| Compound | Case | Theory | Remark | Result |
|---|---|---|---|---|
| gaseous RhClBr2 | name: dibromochlororhodium | CCSD(T)//ωB97X-D3(BJ) | not checked against measurements; a ground state's spin is unsure | first vertical ionization energy 9.56 eV; adiabatic electron affinity EA_ad 4.07 eV |
| gaseous BH(OEt) | name: ethoxohydridoboron | CCSD(T)//ωB97X-D3(BJ) | not checked against measurements | first vertical ionization energy 7.75 eV; ionization energy (adiabatic) 6.15 eV; adiabatic electron affinity EA_ad 0.15 eV; VDE of the anion 0.42 eV |
| gaseous SeH(SiH3) | name: hydrido(silyl)selenium | ωB97M-V//ωB97X-D3(BJ) | not checked against measurements | first vertical ionization energy 9.36 eV; ionization energy (adiabatic) 9.11 eV |
| gaseous GaMe2(SiH3) | name: dimethyl(silyl)gallium | CCSD(T)//ωB97X-D3(BJ) | not checked against measurements | first vertical ionization energy 9.17 eV; ionization energy (adiabatic) 8.26 eV; adiabatic electron affinity EA_ad 0.41 eV; VDE of the anion 1.11 eV |
| gaseous CH2Br2 | name: dibromomethane | ωB97M-V//ωB97X-D3(BJ) | - | first vertical ionization energy 10.40 eV |
| gaseous SiH2Cl | name: chlorosilyl radical | r2SCAN-D4//ωB97X-D3(BJ) | not checked against measurements | first vertical ionization energy 8.95 eV; electron affinity at the fixed neutral geometry 0.98 eV; VDE of the anion 2.30 eV |
| gaseous GaMe2(NiPr2) | name: (diisopropylamido)dimethylgallium | B2GP-PLYP-D3(BJ)//ωB97X-D3(BJ) | - | first vertical ionization energy 7.61 eV |
| gaseous SiF3(OH) | name: trifluoro(hydroxy)silane | CCSD(T)//ωB97X-D3(BJ) | not checked against measurements | first vertical ionization energy 13.94 eV; ionization energy (adiabatic) 12.85 eV |